Calculations on Mg_i in indium gallium zinc oxide [R3m] (ordered approximant, net defect charge +2 e, 1×10²⁶ defects/m³, e-ph scattering omitted) with HSE06 (partly with r2SCAN force constants) + T-matrix and Boltzmann transport (remark: the same calculation in r2SCAN missed its lab check on dopants that give free carriers; the defect's scattering is probably a little low; the real, disordered material conducts heat much less well) yield a mean phonon-defect scattering rate from the force-constant change alone (0.5 THz) of 0.020 ns⁻¹, a mean phonon-defect scattering rate from the force-constant change alone (1 THz) of 0.30 ns⁻¹, a mean phonon-defect scattering rate from the force-constant change alone (1.5 THz) of 1.9 ns⁻¹, a mean phonon-defect scattering rate from the force-constant change alone (2 THz) of 7.7 ns⁻¹, a mean phonon-defect scattering rate from the force-constant change alone (3 THz) of 98 ns⁻¹ and a mean phonon-defect scattering rate from the force-constant change alone (4 THz) of 140 ns⁻¹.